Crystal; Symmetry; Case; Method; Remark; Energy of substitution [eV]
ordered HgS0.25Se0.5Te0.25; Pmm2, orthorhombic; I_Se, site fraction 1/8; vdW-DF3-opt1; doubtful: it includes the strain energy of another functional's geometry; -0.3
eta2-AlCu; -; Sn_Cu (site 3 of 3), site fraction 1/15; DFT (r2SCAN); doubtful; 2.8
brownmillerite Ca2Al2O5; -; Zn_Al (6-fold site), site fraction 1/8; DFT (r2SCAN); -; 6.1
Sr2Pt4CuAl3; P-4m2, tetragonal; Ga_Al (4-fold site), site fraction 1/12; PET-OMAD-S (machine-learned potential); -; 0.2
PdGeS3; C2/m, monoclinic; Bi_Ge, site fraction 1/6; DFT (r2SCAN); doubtful: it includes the strain energy of another functional's geometry; 1.7
ScCu4Sn; F-43m, cubic; Zn_Cu, site fraction 1/16; DFT (r2SCAN); -; 0.3
L12 TiAl3; Pm-3m, cubic; Au_Al, site fraction 1/24; hybrid DFT (HSE06); -; -1.1
W2Mo; C2/m, monoclinic; Ta_W (next to 6 Mo and 2 W), site fraction 1/16; SevenNet-0 (machine-learned potential); -; -0.6
ordered In0.6Al0.4As0.8Sb0.2; C2, monoclinic; Zn_Al (next to 4 As), site fraction 1/6; SevenNet-l3i5 (machine-learned potential); -; 0.4
ordered ZrBr0.5Cl2.5; Amm2, orthorhombic; S_Br, site fraction 1/4; rev-vdW-DF2; doubtful; -0.2
Co3GaAl3; R-3m, rhombohedral; Pb_Ga, site fraction 1/4; PET-OMat-S (machine-learned potential); -; 2.3
alpha′-Ag3In; -; Ru_Ag, site fraction 1/24; DFT (r2SCAN); doubtful; 1.0